{"formula": "α-cristobalite SiO2(101) with 4.9 Q³ silanols/nm²", "case": "O atom (in CHFeO2; bonded to C and Fe; accepting an H bond from O; one of 2 alike) of the adsorbed product of the step O-Fe(C5H5)* + HCOOH → O-Fe(O2CH)* + CpH (earlier: FeCp2 binds at O-H and loses Cp as CpH), adsorbate coverage of 0.61 per nm²", "xc": "HSE06 ΔSCF on r²SCAN+rVV10 geometries", "remark": "not checked against measurements; the product may have lower forms; less sure, as electrons probably drifted into a level that the hole pulls down", "O 1s core-level shift (CLS) from the line of O bound to C in gas-phase HCOOH [eV]": -0.86}
{"formula": "amorphous In-Ga-Zn oxide (In:Ga:Zn = 1:1:4)", "case": "O atom (bonded to 1 In, 1 Ga and 2 Zn; 3.42 Å from the defect) at interstitial H (charge +1; as a hydroxyl; nearest metals Zn at 2.3 Å, Ga at 2.4 Å, Zn at 2.5 Å, Ga at 2.6 Å and Zn at 3.1 Å)", "xc": "DFT-r2SCAN", "remark": "such values missed their lab check; a learned potential made the glass; includes a lasting rearrangement of the glass", "nuclear quadrupole coupling constant C_Q of ¹⁷O [MHz]": -3.42, "electric field gradient asymmetry parameter": 0.20}
{"formula": "AlN", "case": "substitutional strontium on the aluminum site, spin state with total moment 2 μB for defect charge +1 and 1 μB for defect charge 0", "xc": "HISS + one-dimensional multiphonon theory with HSE06 coupling", "remark": "from an extrapolated curve; such values missed their lab check badly, and real capture can be far faster", "hole-capture cross section of the 0 charge state at room temperature, direct multiphonon process [cm²]": 3.8e-15}
{"formula": "amorphous Ga-Zn-O with Ga:Zn = 1:5", "case": "Zn atom (bonded to 4 O; 3.99 Å from the defect) at an O vacancy (charge +2; the missing O was bonded to 1 Ga and 3 Zn; nearest metals Zn at 2.3 Å, Zn at 2.4 Å, Zn at 2.5 Å, Ga at 3.1 Å and Zn at 3.4 Å)", "xc": "DFT-r2SCAN", "remark": "such values missed their lab check; a learned potential made the glass; includes a lasting rearrangement of the glass", "QCC C_Q for Zn-67 [MHz]": -15.4, "electric field gradient asymmetry parameter": 0.29}
{"formula": "In-Ga-Zn oxide (amorphous, 2:3:1 metal atomic ratio)", "case": "O atom (neighbours Ga at 1.86 Å (which has 4 O), Ga at 1.91 Å (4 O), In at 2.10 Å (5 O); 1.48 Å from the defect) at an O vacancy (charge +2; the missing O was bonded to 1 In and 2 Ga; nearest metals Ga at 1.9 Å, In at 2.0 Å, Ga at 2.2 Å, In at 2.9 Å and Ga at 3.6 Å)", "xc": "r²SCAN ΔSCF", "remark": "not checked against measurements; a learned potential made the glass; includes a lasting rearrangement of the glass; without the cell's charged background, about 0.2 eV higher per unit of positive charge", "O 1s core-level binding energy shift relative to the O average in the defect-free film [eV]": 0.78}
{"formula": "the reaction Si2H6* + Br* → SiH3SiH2* + HBr* on Sc/Si-terminated ScSi(010) (axes c < a < b)", "xc": "RPBE//rev-vdW-DF2", "remark": "not checked against measurements", "reaction energy relative to isolated adsorbed species, without coadsorbate interactions [eV]": 2.25}
{"formula": "amorphous In-Zn oxide (In:Zn = 1:1)", "case": "O vacancy holding one H (charge 0; with one electron trapped on metals)", "xc": "HSE06 on r²SCAN geometries", "remark": "not checked against measurements; a learned potential made the glass; such forms are almost never the stable ones; some sites may ionize in a larger cell; some sites have a separate and much higher structure than the next lower charge's", "second-moment width √M_2 of the whole EPR spectrum from In, Ga and H hyperfine couplings (mean value for 6 sites) [mT]": 311.0, "standard deviation σ of the entire electron paramagnetic resonance spectrum due to indium, gallium and hydrogen hyperfine splittings, smallest of 6 sites [mT]": 5.1, "highest root-mean-square width of the overall ESR hyperfine envelope from In, Ga and H nuclei among 6 sites [mT]": 769.5, "1σ dispersion across 6 sites of the root-mean-square width of the complete electron paramagnetic resonance spectrum from In, Ga and H hyperfine couplings [mT]": 252.1}
{"formula": "In monomer on Pt(111)", "case": "no chemical reaction with the support", "xc": "RPBE", "remark": "the same calculation in r2SCAN+rVV10 missed its lab check", "E_b = E_slab + E_atom − E_slab+atom [eV]": 3.26}
{"formula": "bare Al(111)", "case": "C atom (bonded to 3 H and N; one of 8 alike) of intact adsorbed Zr(NMe2)4, coverage 0.91 per nm²", "xc": "r²SCAN on r²SCAN+rVV10 geometries", "ground-state Bader charge of C [e]": 0.31, "QTAIM charge of C in the presence of the core hole, including the hole's charge [e]": -0.80, "gain in QTAIM electron population of the adsorbate due to the core hole (exaggerates the charge transfer)": 0.53, "highest minus lowest initial-state C 1s core-level shift (CLS) among like atoms [eV]": 0.36}
{"formula": "HfO2", "sg": "Pca21", "case": "W on Hf's site, net spin 1 μB at charge -5 and 0 μB at charge -6", "xc": "DFT-r2SCAN", "remark": "one charge is never the lowest (negative U); the same atoms are lower as another defect; an unsure charge correction; one charge would lose its carrier to a band; such values missed their lab check", "0 K emission peak width (FWHM) for capture of a VBM hole by the -6 charge state [eV]": 0.41}
{"formula": "MoO2(acac)2 adsorbed on Mo(110) precovered with 9.1 O per nm²", "case": "1.75 nm² cell, acac: acetylacetonate", "xc": "RPBE//rev-vdW-DF2", "remark": "the same calculation in rev-vdW-DF2 missed its lab check on clean surfaces; an adsorbed state may be short-lived", "change in adsorbate binding energy from the clean surface (positive = weakened, negative = strengthened) [eV]": 1.42}
{"formula": "Zn2SiO4 (amorphous)", "case": "reaction Zn-O + HCl → Zn-Cl + H-O of one molecule with one Zn-O bond, for one 1.87 Å Zn–O linkage taken as typical, its attacked Zn having 4 bonds to O and its outgoing O having 1 to Si and 2 to Zn, at 111° and 127° to the linkage", "xc": "r²SCAN+rVV10", "remark": "a learned potential made the glass; the molecule falls apart with no barrier; the attacked bond doesn't fully break", "calculated product-state energy gap of the cell at the Gamma point [eV]": 2.58}
{"formula": "stepped Nb(110) surface with a single Au adatom at a close-packed step", "xc": "DFT-PBEsol", "remark": "the same calculation in r2SCAN+rVV10 missed its lab check on metal adatoms", "adsorption energy at the step foot, relative to the free atom (negative = bound) [eV]": -4.788}
{"formula": "a shorted capacitor of polar (Pca21) Hf0.5Zr0.5O2 (001) between Pt(111) electrodes", "case": "8 cation planes thick, ordered alloy, fcc Pt strained to fit the film, abrupt single-domain model, polarization counted from cubic fluorite", "xc": "PBEsol with a finer k-mesh on r²SCAN+rVV10 geometries", "remark": "the same calculation in r2SCAN+rVV10 missed its lab check; the electrode is strained by up to 5.7%; an electrode reconstructed; includes any change in the interface's bonding", "Δφ_Bn on switching P from pointing toward the electrode to pointing away from it [eV]": -0.39}
{"formula": "(110)-oriented silicon with hydrogen surface termination outside the reaction site", "case": "band of the Si-H stretch of SiH bonded to three Si (4 modes per cell) beside the reacting site before the step SnCl4(g) → SnCl3* + Cl* (at two bonded surface atoms (bare Si and bare Si)), simulation cell of 1.3 nm²", "xc": "DFT-PBEsol", "intensity-weighted ⟨ν̃_harm⟩ [cm⁻¹]": 2077}
{"formula": "interstitial O near the interface of SiO2 on Si(110)", "case": "0.5 Å into the Si from interface 2, bonded to 2 Si at charge 0", "xc": "DFT-HSE06", "remark": "one site in one model; shallow levels aren't counted", "Fermi-level-independent charge state within the band gap of Si [e]": 0.00}
{"formula": "the reaction Si2H6* + Br* → SiH3SiH2* + HBr* on Si-terminated tetragonal WSi2(112) precovered with 6.4 Br per nm²", "case": "1.24 nm² cell", "xc": "rev-vdW-DF2", "remark": "the layer has a lower arrangement that the search missed; the surface itself rearranges; the layer rearranges into a higher form than its reference, and a lower one may exist", "Si-H separation at the saddle point for the dissociating bond [Å]": 1.70, "H-Br bond length in the transition state (forming bond) [Å]": 1.98, "ν‡ (magnitude of the imaginary frequency, fixed slab) [cm⁻¹]": 549, "q_Bader(ads) at the TS [e]": -0.43, "ZPVE correction to the forward barrier height [eV]": -0.08}
{"formula": "gaseous Rh(EtCp)(C2H4)", "case": "name: (ethylcyclopentadienyl)(ethylene)rhodium", "xc": "G0W0@ωB97X-D3(BJ)//ωB97X-D3(BJ)", "remark": "not checked against measurements", "binding energy of occupied level 13, counted from the highest, with levels of like energy grouped [eV]": 14.7, "binding energy of occupied level 14, counted from the highest, with levels of like energy grouped [eV]": 15.3, "binding energy of occupied level 15, counted from the highest, with levels of like energy grouped [eV]": 16.9, "binding energy of occupied level 16, counted from the highest, with levels of like energy grouped [eV]": 17.9, "binding energy of occupied level 17, counted from the highest, with levels of like energy grouped [eV]": 18.7, "binding energy of occupied level 18, counted from the highest, with levels of like energy grouped [eV]": 20.4}
{"formula": "the reaction RuOF4* → RuOF3* + F* on Ru(0001) precovered with 13.8 Al per nm²", "case": "1.02 nm² cell", "xc": "harmonic transition-state theory on RPBE//rev-vdW-DF2", "remark": "an adsorbed state may be short-lived; it may split as it lands; may be too fast, as any rise to the separated fragments isn't counted; further bonds break past the saddle", "200 °C forward rate constant, log10(k/s⁻¹)": 10.1, "300 °C forward rate constant, log10(k/s⁻¹)": 10.5, "400 °C forward rate constant, log10(k/s⁻¹)": 10.9}
{"formula": "h-BN", "sg": "P63/mmc", "case": "substitutional beryllium on the boron site next to a nitrogen vacancy defect, at the measured lattice, charge +1, spin 1/2, about Cs symmetry, nucleus: B with 2 N at 1.38 Å, with the most spin, mean of 2 alike", "xc": "PBEsol on HSE06 geometries", "remark": "this charge is never the stable one", "isotropic ¹¹B hyperfine coupling constant [MHz]": 94.7, "axial part b of the boron-11 hyperfine tensor (where A∥ = a + 2b) [MHz]": 17.4, "boron-11 quadrupole coupling constant (QCC) [MHz]": -4.26, "net spin within the atom's Voronoi cell [electrons]": 0.349}
{"formula": "zinc-blende GaAs", "sg": "F-43m", "case": "Si on As's site next to Zn on Ga's site, charge -1, spin 1/2, about C3v symmetry, nucleus: Ga with 1 Si at 2.38 Å and 3 As at 2.46 to 2.49 Å, 2.38 Å from the atom with the most spin, mean of 3 alike", "xc": "PBEsol on HSE06 geometries", "net spin within the atom's Voronoi cell [electrons]": 0.014}
{"formula": "HfB2", "sg": "P6/mmm", "case": "vacancy-mediated zinc diffusion, Hf sublattice, paired with V_Hf, rich limits at the elemental references or the onset of spontaneous vacancy formation, other compounds not considered", "xc": "RPBE on r²SCAN geometries", "remark": "the same calculation in r2SCAN missed its lab check; may not be converged with the cell's size; an upper bound; diffusion in real samples may be far faster", "activation energy for diffusion including vacancy formation in the hafnium-rich limit [eV]": 9.22, "activation energy for diffusion including vacancy formation in the boron-rich limit [eV]": 6.29}
{"formula": "In-Ga-Zn oxide (amorphous, 3:2:1 metal atomic ratio)", "case": "In atom (bonded to 5 O; to 6 O without the defect; 2.94 Å from the defect) at an O vacancy holding one H (charge -1; as H on metal; the missing O was bonded to 2 In and 2 Ga; nearest metals Ga at 1.6 Å, Ga at 1.7 Å, In at 2.5 Å, In at 2.9 Å and In at 3.5 Å)", "xc": "DFT-r2SCAN", "remark": "not checked against measurements; a learned potential made the glass; metals trap two of the electrons, and in HSE06 such forms are almost never as stable as charge +1; includes a lasting rearrangement of the glass; without the cell's charged background, about 0.2 eV higher per unit of positive charge; with the core hole its sign may differ", "initial-state In 1s core-level binding energy shift relative to the In average in the defect-free film [eV]": 0.50, "initial-state ΔBE(In 1s) vs. the same atom without the defect [eV]": 0.43}
{"formula": "interstitial H in amorphous In-Sc oxide (In:Sc = 5:1)", "case": "charge +1, as a hydroxyl whose O is bonded to Sc at 2.13 Å, Sc at 2.18 Å, Sc at 2.52 Å, with the next O 1.61 Å from H", "xc": "DFT-r2SCAN", "remark": "a learned potential made the glass; this method's wavenumbers just missed their lab check", "harmonic O-H stretching frequency [cm⁻¹]": 2834, "O–H distance [Å]": 1.010, "Q_B(H) [e]": 0.61}
{"formula": "reaction Co(tmeda)Cl2* + Si* → Co(tmeda)Cl* + SiCl* on Co/Si-terminated CoSi2(110)", "case": "tmeda: tetramethylethylenediamine", "xc": "harmonic transition-state theory on RPBE//rev-vdW-DF2", "log10 k_fwd (s⁻¹ per site, unit coverages) at 200 °C": 9.6, "log10 k_fwd (s⁻¹ per site, unit coverages) at 300 °C": 10.2, "log10 k_fwd (s⁻¹ per site, unit coverages) at 400 °C": 10.6, "log10 of the reverse rate coefficient in s⁻¹ per surface site at 300 °C, for unit coverages of the reacting species": -2.7}
{"formula": "stibnite Sb2S3", "sg": "Pnma", "case": "K on Sb's site, on the 4c site with 6 S neighbours at a mean 2.84 Å", "xc": "r²SCAN+rVV10 with HSE06 band edges", "remark": "a further charge may be stable", "most positive thermodynamically stable charge state [e]": 0.00, "q_min (lowest stable charge state) [e]": -2}
{"formula": "hydroxylated m-ZrO2(001) at a bridging OH coverage of 7.5 nm⁻²", "case": "surface O atom (bonded to 2 Zr, and to Ti of the adsorbate; 0.9 Å below the adsorbate-free surface's top heavy atom; one of 2 alike) beside the adsorbed product of the step O-H* + Ti(OiPr)4 → O-Ti(OiPr)3* + iPrOH, adsorbate coverage of 0.93 per nm²", "xc": "PBEsol ΔSCF on r²SCAN+rVV10 geometries", "remark": "its lab check passed, but had no case like this; the product may have lower forms", "O 1s binding energy (referenced to the vacuum level of the adsorbate-free surface, calibrated to one measured line) [eV]": 534.74, "E_B(O 1s) − E_B(substrate O 1s) [eV]": -0.39}
{"formula": "Ge(110) with a monolayer of H (one on each outermost Ge atom)", "case": "etch step (*Ge)GeF3 → *GeF + GeF2(g) (GeF2 leaving; once the site has reacted with 2 HF), in-plane cell area of 1.36 nm²", "xc": "transition-state theory on rev-vdW-DF2//r²SCAN+rVV10", "remark": "r2SCAN+rVV10 missed its lab check on barriers", "common logarithm of the barrier-crossing rate coefficient in s⁻¹ at 25 °C": 6.1, "common logarithm of the barrier-crossing rate coefficient in s⁻¹ at 250 °C": 9.2, "common logarithm of the barrier-crossing rate coefficient in s⁻¹ at 600 °C": 10.9}
{"formula": "BiSbTe3", "sg": "P2/m", "case": "boron at an interstitial site, alloy with ordered site occupancies", "xc": "r²SCAN+rVV10 with HSE06 band edges", "remark": "an unsure finite-size correction; a charge may not be stable; a lower state may be missing; spin-orbit coupling matters here, and is left out; this method missed its lab check", "(3+/+) charge transition level above the VBM [eV]": 0.26, "(3+/+) charge transition level below the CBM [eV]": 0.35}
{"formula": "AlSb", "case": "substitutional zirconium on the aluminum site, charge state +1", "xc": "PBEsol (partly with r²SCAN force constants) + T-matrix", "remark": "not checked against measurements; the defect's scattering is probably a little low; a charged defect's resonance can depend on the cell's size", "lowest phonon resonance frequency (sharp or broad resonance) in the scattering phase shifts [THz]": 1.3}
{"formula": "interstitial O near the interface of SiO2 on GaN(1-100)", "case": "5.4 Å into the GaN from interface 1, bonded to 4 Ga at charge +2, bonded to 1 Ga + 1 N at charge 0, Fermi level at the VBM of GaN, against O2 molecules", "xc": "DFT-HSE06", "remark": "one site in one model; includes a wider rearrangement of the stack; the defect moves or rebonds away from this site; not checked against measurements", "defect formation energy E_f for q = +2 [eV]": -1.04, "defect formation energy E_f for q = +1 [eV]": 0.17}
{"formula": "Al(N(CH3)2) adsorbed on Al/Ru-terminated RuAl(110)", "xc": "RPBE//rev-vdW-DF2", "remark": "the same calculation in rev-vdW-DF2 missed its lab check", "reaction energy to form it from solid aluminum and gaseous CH4, NH3 and H2 [eV]": 0.86}